Computed values

HSE06 gives yttrium(III) oxide (Pbca) a calculated band gap Eg of 6.1 eV. Experimentally, Y2O3 (cubic, Ia-3) has a band gap of 5.6 eV.
HSE06 predicts that C14H13NOS (P2_1) has a calculated band gap Eg of 4.2 eV.
HSE06 gives Cs3Pr2ScSe6 (C2/m) (remark: 4f levels left out) a calculated band gap Eg of 2.4 eV.
HSE06 gives BaF6InLi (P-31c) a calculated band gap Eg of 7.7 eV.
r²SCAN predicts that Rh7Zr (Fm-3m) has a calculated band gap Eg of 0.0 eV.
HSE06 predicts that Cl4Cs2I2U (I4/mmm) has a calculated band gap Eg of 3.1 eV.
HSE06 gives O4PRbSn (P2_1/m) a calculated band gap Eg of 4.5 eV.
HSE06 gives CaCd2O3 (P-3m1) a calculated band gap Eg of 2.3 eV.
HSE06 predicts that C10H6N2O4Se2 (P2_1/c) has a calculated band gap Eg of 1.9 eV.
r²SCAN gives AsCdPSi (I2_12_12_1) a calculated band gap Eg of 1.5 eV.
HSE06 gives BiN3O9 (P2_1/c) a calculated band gap Eg of 5.1 eV.
r2SCAN+rVV10 predicts that AsBa2GaP (Pmmn) has a calculated band gap Eg of 0.0 eV.
r²SCAN gives Hf3N (P6_322) a calculated band gap Eg of 0.0 eV.
HSE06 gives Br6GaHfNa (P-31c) a calculated band gap Eg of 2.9 eV.
HSE06 gives Bi2I2SSe (Pm) a calculated band gap Eg of 2.0 eV.
r²SCAN gives BaCaGa (C2/m) a calculated band gap Eg of 0.0 eV.